[r²SCAN+rVV10] trigonal LuIrBr [P-3m1]: density = 9.67 g/cm³, energy above competing phases = 131 meV/atom, cohesive energy = 5.85 eV/atom, states at Fermi level = 0.34 per eV per atom
[r²SCAN] tetragonal Hf2Si [I4/mcm]: density = 11.50 g/cm³, energy above competing phases = -75 meV/atom, cohesive energy = 6.59 eV/atom, states at Fermi level = 0.38 per eV per atom [lab value: density = 11.7 g/cm³ (C16, X-ray density)]
[r²SCAN] Mn3FeAl4 [P4/mmm]: density = 5.00 g/cm³, energy above competing phases = 2 meV/atom, cohesive energy = 3.90 eV/atom, states at Fermi level = 0.46 per eV per atom
[r²SCAN+rVV10] Rb3As2Cl9 [Pnma]: density = 3.14 g/cm³, energy above competing phases = -31 meV/atom, cohesive energy = 3.01 eV/atom
[r²SCAN] triclinic Y16SnRu15O48 [P-1]: density = 6.90 g/cm³, energy above competing phases = 89 meV/atom, cohesive energy = 6.20 eV/atom, states at Fermi level = 0.20 per eV per atom
[r²SCAN] hexagonal Tm5In3 [P63/mcm]: density = 8.95 g/cm³, energy above competing phases = 15 meV/atom, states at Fermi level = 1.09 per eV per atom
[r²SCAN] tetragonal BaSr2GaO4F [I4/mcm]: density = 5.67 g/cm³, energy above competing phases = -45 meV/atom, cohesive energy = 5.33 eV/atom
[r²SCAN+rVV10] Cu3Ti-type Cu3Sn: density = 9.29 g/cm³, energy above competing phases = 18 meV/atom, cohesive energy = 3.95 eV/atom, states at Fermi level = 0.26 per eV per atom [lab value: density = 8.9 g/cm³ (orthorhombic Cu3Ti type)]
[r²SCAN] H-phase Ti2CS: density = 4.66 g/cm³, energy above competing phases = -55 meV/atom, cohesive energy = 6.41 eV/atom, states at Fermi level = 0.24 per eV per atom [lab value: density = 4.62 g/cm³ (theoretical density from lattice parameters)]
[r²SCAN+rVV10] Pd5Au7 [C2/m]: density = 16.41 g/cm³, energy above competing phases = -2 meV/atom, cohesive energy = 4.19 eV/atom, states at Fermi level = 0.30 per eV per atom
[r²SCAN+rVV10] Ag2CdGeS4 [Pmn21]: density = 4.86 g/cm³, energy above competing phases = -9 meV/atom, cohesive energy = 3.43 eV/atom [lab value: density = 4.8334 g/cm³ (orthorhombic, Pmn2_1, X-ray density)]
[r²SCAN] hexagonal ZrOsSi [P-62m]: density = 10.76 g/cm³, cohesive energy = 7.06 eV/atom, states at Fermi level = 0.444 per eV per atom
[r²SCAN+rVV10] Cr15Ta16MoO88 [R3m]: density = 5.09 g/cm³, energy above competing phases = 1 meV/atom, cohesive energy = 6.11 eV/atom
[r²SCAN] trigonal Hf2N [P-3m1]: density = 13.28 g/cm³, energy above competing phases = -2 meV/atom, cohesive energy = 7.27 eV/atom, states at Fermi level = 0.72 per eV per atom
[r²SCAN+rVV10] monoclinic SrMg3In2 [C2/m]: density = 3.98 g/cm³, energy above competing phases = 20 meV/atom, cohesive energy = 2.41 eV/atom, states at Fermi level = 0.37 per eV per atom
[r²SCAN] triclinic MnAu3(IO3)6 [P-1]: density = 6.25 g/cm³, energy above competing phases = 87 meV/atom, cohesive energy = 2.88 eV/atom
[r²SCAN+rVV10] orthorhombic ordered Mg0.75Zn0.25Te [Pmm2]: density = 4.20 g/cm³, energy above competing phases = 13 meV/atom, cohesive energy = 3.04 eV/atom
[r²SCAN+rVV10] monoclinic Cu2GeTe2S [Cc]: density = 5.75 g/cm³, energy above competing phases = 69 meV/atom, cohesive energy = 3.55 eV/atom
[optB86b-vdW] Ge2Se3 [P-31m]: density = 4.60 g/cm³, energy above competing phases = 37 meV/atom
[r²SCAN] orthorhombic ordered Sr0.5Ca0.5TiO3 [Cmcm]: density = 4.59 g/cm³, energy above competing phases = 15 meV/atom, cohesive energy = 6.46 eV/atom
[r²SCAN+rVV10] monoclinic BiAsTe3 [P21/m]: density = 6.72 g/cm³, energy above competing phases = 54 meV/atom, cohesive energy = 2.68 eV/atom
[r²SCAN] K3MnCrO8 [R3m]: density = 2.89 g/cm³, energy above competing phases = 8 meV/atom, cohesive energy = 4.34 eV/atom
[r²SCAN] Rb3SmF6 [P21/c]: density = 4.03 g/cm³, energy above competing phases = 32 meV/atom
[r²SCAN] orthorhombic BiGaO4 [Cmmm]: density = 8.07 g/cm³, energy above competing phases = 80 meV/atom, cohesive energy = 4.10 eV/atom